## Rb2OsF2Cl4 [C2/m], neutral vacancy on the fluorine sublattice (V_F), vs. pure elements, 36 atoms/cell
HSE06 results
remark: doubtful: it includes the strain energy of another functional's geometry
E_f: 4.50 eV

## Mg4IrPtAl2 [P-6m2]
PBEsol results
elastic stiffness c33: 122.5 GPa
elastic stiffness c44: 49.60 GPa
Voigt-Reuss-Hill Poisson ratio ν_VRH: 0.292
longitudinal sound velocity vl (polycrystalline): 5.011 km/s
shear sound speed (polycrystalline): 2.718 km/s
Debye temperature from elastic wave velocities: 348.0 K